Calculated properties

We ran r²SCAN on H interstitial in amorphous In-Hf-Zn-O (In:Hf:Zn = 3:1:2) (averaged across sites) (remark: a learned potential made the glass; not checked against measurements; leaves out levels buried in the valence band, so may be too shallow; some of its traps are shallow in r2SCAN, and may ionise in a larger cell) and found that its occupied defect-level position referred to E_CBM (Kohn-Sham), q = -1, as a hydroxyl beside two trapped electrons is -0.55 eV.
We ran HSE on V_O in amorphous In-Mg-Zn-O (In:Mg:Zn = 3:1:2 at. ratio) (averaged across sites) (remark: a learned potential made the glass; probably too shallow; leaves out levels buried in the valence band, so may be too shallow; some of its traps are shallow in r2SCAN, and may ionise in a larger cell) and found that its position of the filled Kohn-Sham defect state relative to the CBM, q = 0 is -1.04 eV.
We ran HSE on an O vacancy in amorphous In-Sn oxide (In:Sn = 5:1) (mean over 5 sites with 4 In around the O site) (remark: a learned potential made the glass; probably too shallow; leaves out levels buried in the valence band; some of its traps are shallow in r2SCAN, and may ionise in a larger cell) and found that its position of the filled Kohn-Sham defect state relative to the CBM, q = 0 is -0.41 eV.
When V_O in amorphous In-Ga-Sn-O (In:Ga:Sn = 4:1:1 at. ratio) (averaged across sites) is calculated with HSE06 (relaxed in HSE06) (remark: a learned potential made the glass; probably too shallow; leaves out levels buried in the valence band, so may be too shallow; some of its traps are shallow in r2SCAN, and may ionise in a larger cell), the position of the filled Kohn-Sham defect state relative to the CBM, q = 0 is -1.08 eV.
We ran DD-PBE0 on hydrogen interstitial (H_i) in amorphous Ga-Sn oxide with Ga:Sn = 1:1 (averaged across sites) (remark: a learned potential made the glass; not checked against measurements; leaves out levels buried in the valence band, so may be too shallow; some of its traps are shallow in r2SCAN, and may ionise in a larger cell) and found that its occupied defect-level position referred to E_CBM (Kohn-Sham), q = -1, as a hydroxyl beside two trapped electrons is -1.78 eV.